Relaxed structures from a DFT study of one N2 molecule in amorphous Nb2O5

They can include metastable forms, forms that only their symmetry keeps from distorting, and reference structures, such as a clean host or a free molecule. Many lattices were held, and may come from another functional. Learned potentials proposed many of the starting structures, and made any amorphous part.

A cell of the film with one added N2 (2 N, 30 Nb and 75 O atoms), relaxed in r2SCAN+rVV10:
107
Lattice="11.3899 -0.5111 0.0413 -0.4884 11.5831 0.5263 0.0426 0.534 10.9137" pbc="T T T"
O 10.216 0.453 0.397
O 10.008 7.047 0.72
Nb 0.531 8.453 0.67
O 2.467 4.63 0.782
O 7.372 7.232 0.847
O 3.267 2.228 0.907
O 0.776 6.556 0.859
O 7.614 0.002 0.98
O -0.115 3.869 0.991
Nb 2.992 6.412 0.974
O 8.444 4.786 1.136
Nb 10.334 5.048 1.076
O 4.818 6.331 1.082
Nb 3.385 9.973 1.083
Nb 6.548 5.331 1.25
O 5.214 9.656 1.386
Nb 1.605 3.055 1.461
O 2.503 8.313 1.616
O 5.784 3.732 1.751
Nb 9.185 -0.174 1.919
O 9.03 9.523 1.868
O 5.65 1.178 2.135
O 0.058 8.998 2.459
O 0.665 1.551 2.562
Nb 5.664 11.013 2.713
O 3.325 10.819 2.762
O 10.481 5.348 2.944
O 2.807 6.196 3.003
O 9.046 1.26 3.069
O 6.521 5.883 3.143
O 1.981 3.638 3.18
O 8.557 7.612 3.326
Nb 5.369 2.671 3.415
O 7.277 10.352 3.639
Nb 10.075 8.569 3.762
O 4.477 4.198 4.085
O 9.958 10.486 4.076
Nb 0.417 0.798 4.218
O 4.036 1.527 4.239
O 6.999 2.664 4.238
Nb 2.727 5.015 4.347
Nb 7.232 6.849 4.534
O 9.815 3.466 4.625
O 5.111 10.855 4.615
O 5.736 8.306 4.673
O 1.166 10.886 4.71
Nb 3.072 10.712 4.815
Nb 10.486 5.253 4.882
Nb 8.778 1.958 4.963
O 0.938 5.388 5.029
O 10.705 7.3 4.955
O 3.284 8.932 5.016
O 8.538 5.737 5.209
O 7.735 0.258 5.263
O 10.364 0.91 5.338
O 1.609 1.586 5.494
O 8.141 8.606 5.638
Nb 6.765 10.122 5.616
O 3.522 6.24 5.794
Nb 4.571 7.822 6.204
Nb 3.335 1.653 6.296
O 3.031 3.757 6.262
O 6.276 6.649 6.306
O 5.299 2.127 6.527
O 3.211 11.369 6.598
O 8.136 2.43 6.752
O 10.397 4.821 6.881
O 5.388 9.533 6.948
O 10.274 9.158 7.224
O 3.072 8.473 7.433
O 5.536 4.391 7.539
Nb 3.739 4.961 7.568
Nb 8.542 8.341 7.603
O 7.669 10.123 7.56
N 0.792 6.788 7.731
Nb 6.538 2.454 7.817
N 1.665 6.105 7.81
O 8.488 6.396 7.912
O 3.077 1.683 8.147
O 4.627 6.667 8.061
O 6.633 0.517 8.238
O 1.384 10.571 8.161
Nb 6.557 6.018 8.387
O 11.151 0.101 8.462
Nb 9.525 4.571 8.463
O 7.652 4.131 8.602
O 6.798 8.04 8.623
Nb -0.338 10.263 8.829
Nb 6.159 10.23 8.914
O 10.211 2.817 8.961
Nb 2.568 9.239 8.979
O 3.274 4.191 9.145
O 9.254 8.699 9.361
O 5.458 2.614 9.503
O 0.61 8.644 9.497
O 4.329 9.942 9.552
Nb 11.137 1.429 9.755
O 10.262 5.421 9.888
Nb 3.684 2.331 9.977
O 2.908 7.696 10.143
O 6.342 5.753 10.168
O 1.406 2.458 10.315
O 7.306 10.123 10.334
O 4.052 0.578 10.532
O 1.894 10.32 10.772
O 10.731 9.881 10.875
Nb 8.663 8.954 11.282

A cell of the film (30 Nb and 75 O atoms), relaxed in r2SCAN+rVV10:
105
Lattice="11.3899 -0.5111 0.0413 -0.4884 11.5831 0.5263 0.0426 0.534 10.9137" pbc="T T T"
O 10.144 0.35 0.275
O 10.054 7.007 0.792
Nb 0.604 8.464 0.783
O 7.491 -0.052 0.933
O 3.313 2.273 0.864
O 2.592 4.706 0.895
O 7.448 7.246 0.867
O -0.033 3.912 1.038
O 0.881 6.572 1.048
O 8.481 4.79 1.243
Nb 10.357 5.072 1.194
O 4.874 6.401 1.232
Nb 6.591 5.395 1.279
Nb 3.03 6.465 1.295
O 5.037 9.598 1.384
Nb 1.639 3.089 1.47
O 2.519 8.527 1.529
Nb 9.056 -0.188 1.844
O 5.809 3.757 1.759
O 9.03 9.506 1.889
O 5.637 1.136 2.128
O 0.052 8.99 2.547
O 0.769 1.586 2.554
Nb 5.484 10.895 2.698
O 3.4 10.82 2.95
O 9.066 1.269 3
O 10.523 5.339 3.038
O 1.977 3.714 3.201
O 6.588 5.821 3.235
O 2.865 6.307 3.188
Nb 5.431 2.632 3.32
O 8.592 7.552 3.35
O 7.225 10.339 3.577
Nb 10.05 8.591 3.818
O 4.428 4.036 4.138
O 9.971 10.515 4.067
Nb 0.438 0.834 4.21
O 4.061 1.411 4.247
O 7.027 2.664 4.183
Nb 2.77 4.943 4.468
Nb 7.307 6.8 4.611
O 5.813 8.275 4.564
O 9.876 3.499 4.696
O 5.149 10.807 4.687
O 1.17 10.939 4.812
Nb 3.092 10.931 4.758
Nb 8.828 1.991 4.896
Nb 10.568 5.304 5.001
O 10.729 7.311 5.011
O 1.003 5.421 5.092
O 7.793 0.272 5.235
O 10.386 0.929 5.325
O 8.601 5.711 5.331
O 3.248 9.058 5.364
O 1.632 1.709 5.457
O 8.265 8.62 5.591
Nb 6.847 10.144 5.572
O 3.686 6.244 5.721
Nb 4.583 7.926 5.999
Nb 3.329 1.701 6.342
O 2.909 3.918 6.392
O 6.369 6.761 6.422
O 5.282 2.396 6.606
O 8.158 2.442 6.684
O 3.17 11.506 6.762
O 5.51 9.528 6.918
O 10.58 4.909 6.992
O 10.473 9.077 7.247
O 7.839 10.124 7.507
Nb 8.745 8.364 7.551
Nb 3.352 5.224 7.682
Nb 6.614 2.392 7.817
O 5.243 5.004 7.843
O 4.001 7.422 7.891
O 1.592 9.566 7.889
O 8.651 6.436 7.969
O 1.739 6.305 8.068
O 6.731 0.517 8.152
O 3.013 1.736 8.197
Nb 6.703 6.106 8.413
O 7.651 4.187 8.463
Nb 9.617 4.501 8.482
Nb 2.238 7.994 8.702
O 6.915 8.07 8.668
Nb 6.336 10.167 8.844
O 10.264 2.678 8.866
Nb -0.045 10.034 8.921
O -0.312 11.982 8.961
O 3.16 4.168 9.191
O 9.409 8.784 9.339
O 5.478 2.653 9.466
O 4.567 9.895 9.527
Nb 11.2 1.289 9.707
O 0.462 8.251 9.667
Nb 3.706 2.385 9.944
O 10.237 5.281 9.973
O 6.421 5.846 10.223
O 7.424 10.144 10.317
O 1.345 2.437 10.411
O 3.089 7.871 10.358
O 1.706 10.245 10.431
O 4.01 0.508 10.486
O 10.766 9.802 10.956
Nb 3.551 10.244 11.101
Nb 8.76 8.962 11.274

A cell of the film with one added N2 (2 N, 30 Nb and 75 O atoms), relaxed in r2SCAN+rVV10:
107
Lattice="11.7496 0.6329 -0.6674 0.645 11.8443 -0.1247 -0.666 -0.1258 11.2873" pbc="T T T"
O 1.81 0.946 0.147
Nb 10.311 3.924 0.146
O 3.098 9.571 0.214
Nb 5.352 5.548 0.399
Nb 11.402 10.812 0.424
Nb 6.342 12.016 0.436
O 4.488 1.62 0.568
O 11.186 2.216 0.624
O 11.72 6.8 0.554
O 8.965 5.118 0.792
O 8 10.649 0.895
O 3.904 4.345 1.093
O 4.373 6.942 1.195
Nb 8.531 8.792 1.199
O 10.515 9.323 1.214
Nb 3.015 8.251 1.417
O 6.577 4.906 1.563
O 5.405 10.946 1.629
O 7.225 7.58 1.651
Nb 3.648 2.701 1.873
O 1.209 10.894 1.913
O 10.324 11.966 1.944
Nb 1.018 0.905 1.969
O 11.032 4.264 1.975
O 6.769 1.056 2.103
O 1.789 2.94 2.073
O 9.587 7.299 2.318
Nb 8.142 5.901 2.377
Nb 11.635 7.62 2.35
O 1.395 8.018 2.404
Nb 8.662 11.708 2.575
O 2.968 0.697 2.697
O 3.878 9.162 2.865
O 8.356 9.806 3.228
Nb 4.39 10.9 3.312
O 4.711 2.855 3.388
O 8.95 4.899 3.729
O 0.586 1.515 3.772
O 0.589 5.54 3.814
O 6.784 6.299 3.813
Nb 0.58 3.405 3.917
O 11.455 8.71 4.003
O 5.947 10.748 4.269
O 8.547 12.066 4.48
O 2.457 3.76 4.64
O 2.95 10.854 4.701
O 11.258 4.024 4.801
Nb 7.654 9.996 5.08
Nb 4.141 3.24 5.209
Nb 9.489 4.234 5.501
O 5.216 4.786 5.475
O 7.111 8.364 5.514
O 3.608 1.375 5.607
O 8.747 2.573 5.62
Nb 6.242 6.377 5.565
O 5.978 2.294 5.824
O 4.651 7.401 5.798
Nb 11.186 9.235 5.777
O 9.513 9.971 5.844
Nb 7.352 1.254 6.18
O 8.113 5.704 6.157
O 10.408 7.439 6.191
O 0.552 10.184 6.295
Nb 2.412 10.539 6.421
N 1.108 5.997 6.471
O 7.147 11.255 6.51
O 2.897 8.785 6.791
N 1.239 5.029 7.002
O 3.668 3.276 7.222
O 10.176 4.756 7.156
O 4.255 11.036 7.244
O 1.532 0.492 7.423
Nb 3.389 1.24 7.477
Nb 9.438 6.579 7.502
O 5.991 6.521 7.686
Nb 4.206 7.602 7.695
O 7.936 1.441 7.943
O 8.256 7.977 7.952
O 3.484 5.849 8.082
O 0.366 8.373 8.224
O 5.027 0.96 8.313
O 5.594 8.889 8.365
Nb 6.012 10.797 8.386
O 11.092 1.902 8.622
Nb 3.047 4.185 8.893
O 10.773 6.961 8.907
O 7.699 11.036 9.035
O 2.401 2.158 9.059
O 8.268 5.722 9.143
Nb 7.081 7.061 9.246
O 3.067 8.132 9.224
O 1.649 10.641 9.161
Nb 0.955 0.76 9.539
Nb 1.41 8.85 9.711
Nb 7.861 1.014 9.804
O 1.559 4.7 9.899
O 4.389 4.18 10.109
O 5.209 10.995 10.117
O 10.927 4.514 10.338
O 11.564 9.879 10.306
O 8.521 2.727 10.356
O 5.621 6.494 10.421
O 9.809 11.827 10.537
O 7.819 8.223 10.698
O 6.362 1.155 10.799
Nb 0.101 5.646 10.855
O 1.33 7.136 11.093

A cell of the film with one added N2 (2 N, 30 Nb and 75 O atoms), relaxed in r2SCAN+rVV10:
107
Lattice="11.7496 0.6329 -0.6674 0.645 11.8443 -0.1247 -0.666 -0.1258 11.2873" pbc="T T T"
O 1.845 0.983 0.173
Nb 10.306 3.915 0.158
O 3.085 9.541 0.261
Nb 5.339 5.58 0.38
Nb 11.428 10.775 0.431
Nb 6.343 12.037 0.441
O 4.508 1.654 0.567
O 11.197 2.21 0.619
O 11.706 6.784 0.56
O 8.948 5.11 0.801
O 7.976 10.655 0.9
O 3.855 4.378 1.033
O 4.402 6.997 1.137
Nb 8.493 8.796 1.181
O 10.471 9.314 1.204
Nb 2.992 8.238 1.474
O 6.545 4.899 1.555
O 7.198 7.573 1.648
O 5.385 10.968 1.62
Nb 3.624 2.74 1.845
O 1.218 10.908 1.91
O 10.334 11.943 1.947
Nb 1.018 0.918 1.99
O 10.988 4.217 1.999
O 6.777 1.063 2.104
O 1.772 2.968 2.093
O 9.547 7.305 2.32
Nb 11.556 7.622 2.322
O 1.284 8.1 2.343
Nb 8.102 5.883 2.37
Nb 8.67 11.709 2.578
O 2.98 0.73 2.716
O 3.864 9.193 2.882
O 8.373 9.812 3.22
Nb 4.402 10.93 3.32
O 4.68 2.934 3.36
O 8.927 4.896 3.731
N 3.108 6.6 3.707
O 0.577 1.519 3.787
O 0.475 5.53 3.806
O 6.745 6.276 3.813
Nb 0.55 3.414 3.947
O 11.498 8.69 4.021
O 5.968 10.75 4.256
O 8.567 12.064 4.489
O 2.422 3.734 4.669
O 2.961 10.864 4.716
N 2.76 6.505 4.758
O 11.259 4.041 4.851
Nb 7.686 9.993 5.074
Nb 4.134 3.251 5.2
Nb 9.477 4.234 5.503
O 5.163 4.83 5.487
O 7.191 8.345 5.476
O 3.639 1.375 5.605
O 8.739 2.574 5.61
Nb 6.275 6.38 5.582
O 5.986 2.32 5.808
O 4.801 7.545 5.845
Nb 11.221 9.2 5.789
O 9.542 9.919 5.847
O 8.129 5.734 6.144
Nb 7.342 1.253 6.183
O 10.568 7.364 6.229
O 0.573 10.166 6.318
Nb 2.427 10.534 6.432
O 7.161 11.245 6.508
O 2.909 8.772 6.805
O 3.629 3.276 7.202
O 10.117 4.723 7.194
O 4.282 11.021 7.25
O 1.557 0.472 7.444
Nb 3.415 1.234 7.479
Nb 9.487 6.573 7.513
O 5.938 6.447 7.732
Nb 4.189 7.578 7.71
O 7.95 1.432 7.939
O 3.307 5.86 7.913
O 8.26 7.949 7.898
O 0.423 8.358 8.242
O 5.055 0.961 8.291
O 5.625 8.862 8.391
Nb 6.021 10.768 8.391
O 11.127 1.891 8.642
Nb 2.998 4.212 8.832
O 10.74 7.012 8.964
O 7.712 11.024 9.03
O 2.422 2.158 9.058
O 8.292 5.734 9.144
Nb 7.084 7.06 9.22
O 1.682 10.632 9.21
O 3.113 8.111 9.268
Nb 0.991 0.757 9.566
O 1.446 4.688 9.74
Nb 1.439 8.836 9.735
Nb 7.886 0.988 9.803
O 4.335 4.285 10.043
O 5.217 11.018 10.111
O 11.576 9.846 10.302
O 8.535 2.707 10.357
O 10.93 4.508 10.362
O 5.66 6.495 10.431
O 9.827 11.796 10.554
O 7.8 8.233 10.682
O 6.388 1.14 10.794
Nb 0.097 5.643 10.851
O 1.348 7.087 11.111

A cell of the film with one added N2 (2 N, 30 Nb and 75 O atoms), relaxed in r2SCAN+rVV10:
107
Lattice="11.7496 0.6329 -0.6674 0.645 11.8443 -0.1247 -0.666 -0.1258 11.2873" pbc="T T T"
O 2.057 7.185 -0.165
O 1.843 0.999 0.199
Nb 10.349 3.872 0.177
O 3.162 9.524 0.238
Nb 5.324 5.633 0.382
Nb 6.362 12.014 0.423
O 4.54 1.637 0.544
Nb 11.466 10.767 0.463
O 11.728 6.801 0.589
O 11.211 2.185 0.692
O 8.971 5.041 0.793
O 8 10.633 0.915
O 3.872 4.374 1.028
Nb 8.538 8.779 1.2
O 10.516 9.302 1.232
O 4.397 6.956 1.324
O 6.565 4.894 1.471
Nb 3.014 8.245 1.476
O 7.237 7.551 1.631
O 5.405 10.942 1.614
Nb 3.648 2.734 1.819
O 1.262 10.892 1.947
O 10.345 11.945 1.924
Nb 1.056 0.91 2.041
O 11.054 4.263 2.015
O 6.783 1.04 2.13
O 1.807 2.955 2.116
Nb 8.133 5.856 2.345
O 9.585 7.261 2.318
Nb 11.627 7.601 2.375
O 1.364 8.048 2.421
Nb 8.684 11.69 2.569
O 3.01 0.72 2.707
O 3.877 9.175 2.902
O 8.381 9.784 3.226
O 4.684 2.92 3.348
Nb 4.426 10.917 3.305
O 8.928 4.878 3.72
O 0.618 1.537 3.832
O 6.736 6.234 3.757
O 0.617 5.551 3.856
Nb 0.584 3.435 3.985
O 11.471 8.686 4.045
O 5.986 10.773 4.247
O 8.615 12.027 4.492
O 2.455 3.768 4.693
O 2.953 10.897 4.684
O 11.257 4.091 4.873
Nb 7.673 9.969 5.074
Nb 4.15 3.219 5.192
O 7.081 8.343 5.445
Nb 9.466 4.27 5.524
O 5.244 4.746 5.492
Nb 6.231 6.364 5.512
O 3.599 1.374 5.619
O 8.727 2.607 5.625
O 4.639 7.389 5.71
O 5.978 2.21 5.778
Nb 11.217 9.217 5.814
O 9.517 9.891 5.865
O 8.131 5.804 6.103
Nb 7.385 1.215 6.158
O 10.585 7.381 6.278
O 0.558 10.186 6.314
Nb 2.418 10.579 6.398
O 7.153 11.219 6.501
O 2.904 8.816 6.753
O 3.651 3.276 7.213
O 10.058 4.758 7.23
O 4.26 11.046 7.231
O 1.539 0.493 7.459
Nb 3.399 1.254 7.499
Nb 9.431 6.624 7.521
Nb 4.133 7.545 7.597
O 5.891 6.518 7.671
O 3.197 5.869 7.775
O 8.029 1.299 7.913
O 8.219 8.03 7.853
N 6.687 3.868 7.968
O 5.036 0.958 8.319
O 0.413 8.396 8.264
O 5.581 8.886 8.334
Nb 6.014 10.774 8.365
O 11.114 1.881 8.67
Nb 2.885 4.258 8.77
N 6.412 3.533 8.992
O 10.657 7.072 9.018
O 7.701 10.986 9.03
O 2.386 2.196 9.062
O 8.213 5.859 9.134
Nb 7.017 7.199 9.195
O 3.097 8.07 9.21
O 1.702 10.646 9.239
Nb 0.984 0.77 9.59
O 1.305 4.732 9.613
Nb 1.476 8.842 9.736
Nb 7.941 0.928 9.794
O 4.159 4.454 10.021
O 5.222 10.999 10.111
O 8.629 2.637 10.343
O 10.942 4.521 10.389
O 5.614 6.573 10.419
O 9.884 11.736 10.522
O 7.797 8.278 10.681
O 6.463 1.072 10.829
Nb 0.056 5.684 10.85
O -0.107 9.177 11.036

A cell of the film with one added N2 (2 N, 30 Nb and 75 O atoms), relaxed in r2SCAN+rVV10:
107
Lattice="11.7496 0.6329 -0.6674 0.645 11.8443 -0.1247 -0.666 -0.1258 11.2873" pbc="T T T"
O 1.873 1.03 0.237
Nb 10.356 3.92 0.181
O 3.137 9.545 0.241
Nb 5.35 5.579 0.364
Nb 11.386 10.841 0.399
Nb 6.345 11.971 0.479
O 4.5 1.571 0.562
O 11.754 6.766 0.557
O 11.209 2.215 0.663
O 8.988 5.116 0.798
O 3.871 4.331 0.939
O 8.015 10.651 0.888
Nb 8.548 8.797 1.175
O 10.524 9.322 1.186
O 4.378 6.919 1.252
O 6.577 4.902 1.503
Nb 3.036 8.246 1.465
O 7.248 7.572 1.636
O 5.387 10.912 1.648
Nb 3.61 2.716 1.784
O 1.203 10.909 1.913
O 11.028 4.26 2.031
O 10.333 11.951 1.973
Nb 1.019 0.911 2.066
O 6.749 1.016 2.146
O 1.785 2.974 2.137
O 9.603 7.296 2.311
Nb 11.647 7.582 2.309
Nb 8.145 5.894 2.355
O 1.397 8.015 2.403
Nb 8.674 11.691 2.615
O 2.984 0.706 2.723
O 3.877 9.165 2.911
O 8.332 9.792 3.211
O 4.644 2.952 3.303
Nb 4.388 10.914 3.348
O 8.94 4.902 3.729
O 0.599 1.538 3.837
O 0.633 5.537 3.82
O 6.747 6.262 3.778
Nb 0.585 3.456 3.981
O 11.529 8.635 4.012
O 5.948 10.775 4.29
O 8.601 12.016 4.514
O 2.451 3.773 4.704
O 2.916 10.875 4.7
O 11.271 4.091 4.874
Nb 7.655 9.976 5.082
Nb 4.153 3.219 5.164
Nb 9.477 4.254 5.514
O 5.264 4.727 5.498
Nb 6.232 6.361 5.531
O 7.052 8.356 5.483
O 3.609 1.366 5.58
O 8.753 2.583 5.63
O 5.986 2.195 5.652
O 4.627 7.358 5.744
Nb 11.233 9.104 5.768
O 9.521 9.749 5.762
O 8.131 5.759 6.124
Nb 7.371 1.265 6.208
O 10.615 7.285 6.248
O 0.557 10.112 6.286
Nb 2.388 10.547 6.419
O 7.21 11.234 6.529
O 2.915 8.797 6.772
N 10.12 11.972 7.076
O 3.664 3.255 7.191
O 10.078 4.707 7.226
O 4.274 11.026 7.215
O 1.535 0.48 7.444
Nb 3.384 1.228 7.457
Nb 9.454 6.566 7.522
Nb 4.162 7.565 7.639
O 5.928 6.496 7.679
O 3.284 5.849 7.868
O 8.262 7.978 7.883
N 10.679 11.485 7.904
O 7.598 1.708 8.019
O 0.436 8.352 8.246
O 4.987 0.945 8.334
O 5.6 8.877 8.33
Nb 5.991 10.786 8.393
O 11.207 1.988 8.703
Nb 3.029 4.213 8.803
O 10.718 7.001 8.978
O 7.689 11.105 9.03
O 2.44 2.165 9.066
O 8.232 5.771 9.126
Nb 7.046 7.119 9.2
O 3.099 8.094 9.222
O 1.715 10.662 9.228
Nb 1.048 0.79 9.636
O 1.472 4.702 9.719
Nb 1.456 8.853 9.731
Nb 7.774 1.075 9.831
O 4.383 4.315 9.99
O 5.233 10.955 10.136
O 11.596 9.9 10.313
O 8.553 2.737 10.399
O 10.968 4.512 10.367
O 5.62 6.558 10.422
O 9.755 11.848 10.554
O 7.806 8.254 10.667
O 6.319 1.22 10.849
Nb 0.126 5.646 10.82
O 1.357 7.111 11.1

A cell of the film with one added N2 (2 N, 30 Nb and 75 O atoms), relaxed in r2SCAN+rVV10:
107
Lattice="11.7496 0.6329 -0.6674 0.645 11.8443 -0.1247 -0.666 -0.1258 11.2873" pbc="T T T"
O 10.337 11.826 -0.607
O 1.994 7.216 -0.121
O 1.816 0.942 0.128
Nb 10.272 3.902 0.193
Nb 5.298 5.631 0.339
O 3.142 9.513 0.266
Nb 11.454 10.784 0.448
Nb 6.347 12.043 0.446
O 4.496 1.637 0.554
O 11.195 2.195 0.641
O 11.713 6.807 0.63
O 8.926 5.122 0.772
O 8.005 10.674 0.901
O 3.845 4.375 0.975
Nb 8.537 8.835 1.155
O 10.518 9.312 1.215
O 4.359 6.943 1.297
O 6.531 4.931 1.461
Nb 3.011 8.249 1.524
O 7.204 7.63 1.621
O 5.399 10.971 1.629
Nb 3.616 2.755 1.809
O 1.26 10.903 1.948
Nb 1.023 0.916 2
O 10.998 4.249 2
O 10.373 11.934 2.04
O 6.81 1.091 2.056
O 1.77 2.962 2.068
Nb 8.064 5.955 2.305
O 9.547 7.326 2.316
Nb 11.584 7.642 2.42
O 1.369 8.025 2.474
Nb 8.685 11.737 2.595
O 2.977 0.73 2.692
O 3.897 9.186 2.919
O 8.362 9.853 3.237
O 4.64 2.935 3.346
Nb 4.393 10.95 3.32
O 8.922 4.964 3.669
O 6.708 6.276 3.74
O 0.596 1.527 3.793
O 0.478 5.561 3.921
Nb 0.539 3.418 3.97
O 11.449 8.797 4.05
O 5.961 10.847 4.251
O 8.547 12.158 4.485
O 2.395 3.8 4.657
O 2.958 10.868 4.72
O 11.19 3.987 4.814
Nb 7.637 10.03 5.078
Nb 4.081 3.233 5.193
Nb 9.399 4.376 5.43
O 7.052 8.398 5.436
O 5.219 4.763 5.463
Nb 6.187 6.378 5.5
O 3.532 1.408 5.622
O 8.624 2.744 5.677
O 4.601 7.39 5.704
O 5.901 2.28 5.835
Nb 11.198 9.391 5.805
O 9.497 10.067 5.839
O 8.084 5.85 6.105
Nb 7.309 1.285 6.19
O 10.525 7.621 6.308
O 0.577 10.317 6.365
Nb 2.47 10.556 6.456
O 7.118 11.279 6.505
O 2.86 8.777 6.809
O 10.244 5.065 6.972
O 3.609 3.302 7.193
O 4.278 11.068 7.204
O 1.511 0.492 7.542
Nb 3.38 1.301 7.543
Nb 9.425 6.745 7.504
Nb 4.069 7.431 7.595
O 3.159 5.791 7.723
O 5.852 6.481 7.662
O 7.94 1.413 7.943
O 8.147 8.105 7.859
N 10.165 3.045 8.115
N 11.247 2.823 8.236
O 5.002 0.974 8.335
O 0.415 8.52 8.285
O 5.521 8.867 8.352
Nb 5.958 10.747 8.383
Nb 2.88 4.166 8.845
O 11.626 12.342 8.82
O 8.192 5.857 9.034
O 10.63 7.1 9.035
O 7.673 11.006 9.004
O 2.447 2.228 9.086
Nb 6.985 7.191 9.16
O 2.224 10.461 9.184
O 3.065 7.846 9.271
Nb 0.878 0.38 9.591
O 1.346 4.765 9.718
Nb 7.853 0.922 9.797
Nb 1.52 8.752 9.758
O 4.271 4.407 9.978
O 5.228 10.992 10.128
O 8.581 2.642 10.365
O 10.854 4.552 10.386
O 5.606 6.602 10.425
O 6.35 1.171 10.743
O 7.798 8.264 10.662
Nb 0.015 5.701 10.889
O -0.102 9.246 11.013

A cell of the film with one added N2 (2 N, 30 Nb and 75 O atoms), relaxed in r2SCAN+rVV10:
107
Lattice="11.1454 -0.0552 -0.0802 -0.0556 11.7971 -0.0985 -0.0822 -0.0988 11.8725" pbc="T T T"
Nb 3.673 3.132 -0.036
O 1.962 6.651 0.028
O 8.322 10.381 0.066
O 4.609 4.916 0.309
Nb 9.336 8.751 0.678
O 5.505 10.52 0.75
O 0.252 0.183 0.824
O 2.169 2.296 0.837
Nb 3.622 6.838 0.776
O 7.539 4.707 1.199
O 2.8 11.36 1.154
O 9.484 6.895 1.278
O 3.527 8.608 1.314
O 4.873 2.86 1.58
O 0.307 5.164 1.664
Nb 5.877 4.78 1.786
O 7.701 8.594 1.893
O 5.45 6.656 2.028
O 10.258 9.815 2.033
Nb 3.977 10.331 2.096
O 2.922 5.593 2.26
O 9.338 0.804 2.589
O 9.523 3.608 2.6
Nb 9.35 5.542 2.553
Nb 10.715 11.561 2.55
O 7.044 2.078 2.928
O 4.867 0.186 3.014
O 1.32 7.762 3.047
O 1.1 1.094 3.178
Nb 6.639 7.951 3.201
O 5.195 9.122 3.299
Nb 5.168 1.932 3.354
Nb 1.484 5.835 3.435
O 7.728 6.11 3.477
O 5.628 4.205 3.639
O 2.711 10.057 3.568
Nb 8.694 2.43 3.775
O 10.586 5.996 3.799
O 3.424 2.414 4.076
O 1.228 4.063 4.244
Nb 1.618 2.266 4.48
O 10.651 11.298 4.521
Nb 2.216 8.511 4.55
O 7.278 8.778 4.806
O 7.933 3.719 4.872
O 2.445 6.565 4.89
O 10.437 2.136 4.989
O 5.716 6.851 4.965
O 8.231 0.802 5.097
O 5.731 1.654 5.243
Nb 6.481 5.112 5.179
N 9.216 7.258 5.633
O 3.82 8.755 5.722
O 0.844 8.974 5.697
Nb 5.669 8.741 5.925
Nb 9.988 0.584 6.001
O 1.69 1.399 6.168
O 5.955 10.704 6.24
O 5.222 4.358 6.303
Nb 6.662 0.621 6.447
N 9.766 7.857 6.389
O 7.624 5.53 6.718
O 9.912 10.545 6.926
O 8.406 0.651 7.435
Nb 0.243 9.39 7.469
O 6.02 8.097 7.573
O 10.868 1.104 7.731
O 3.149 3.026 7.76
O 1.638 10.549 7.819
O 5.851 1.344 8.013
Nb 1.826 1.738 8.084
Nb 4.723 4.14 8.182
Nb 8.046 5.297 8.508
O 0.591 7.922 8.528
O 0.779 3.281 8.632
O 6.51 3.963 8.582
O 4.333 5.835 8.608
O 9.283 6.67 8.623
O 3.329 0.578 8.659
Nb 9.165 11.285 8.774
O 9.177 3.751 8.933
O 3.743 8.691 8.936
O 10.278 9.718 9.18
Nb 3.09 10.387 9.173
O 7.574 10.685 9.241
Nb 5.356 7.505 9.469
Nb 10.472 2.543 9.564
O 6.829 6.315 9.585
Nb 5.11 1.122 9.777
O 4.852 10.964 9.803
O 4.589 3.028 10.032
Nb 10.369 7.747 9.968
O 9.546 0.898 10.058
O 1.157 1.242 10.061
O 6.195 8.869 10.414
O 10.801 5.945 10.546
O 2.089 10.559 10.654
O 8.695 8.007 10.792
O 6.52 0.766 10.927
O 2.268 4.121 11.049
O 4.433 7.049 11.032
O 10.796 3.285 11.218
Nb 6.564 10.576 11.192
O 3.737 1.144 11.267
O 10.971 8.49 11.61
Nb 1.705 0.518 11.81
Nb 0.688 4.977 11.756
